Task: estimate the r2SCAN result for Fr₂PdH₆ [Fm3̄m].
Answer: hole mass (harmonic mean over directions) 1.776 m_e